DFT results

- amorphous Al2O3 with 7.2×10¹⁴ OH/cm², H2 adsorbed on a full inhibitor layer of methanethiol (bound by MeSH + OH* → CH3S* + H2O; 4.5 per nm²), simulation cell cross-section 1.11 nm²: r²SCAN+rVV10 (remark: one patch of a glass that a learned potential made; the slab has a lower form) shortest H–S distance between the molecule and the surface (H in the molecule, S in the surface) 2.99 angstrom, net Bader charge on the adsorbed molecule -0.01 e
- bare Ru(0001), H2O adsorbed on a full inhibitor layer of ethanethiol (bound by EtSH → C2H5S* + ½ H2; 6.3 per nm²), 1.57 nm² cell: r²SCAN+rVV10 shortest H–S distance between the molecule and the surface (H in the molecule, S in the surface) 2.32 angstrom, net Bader charge on the adsorbed molecule -0.07 e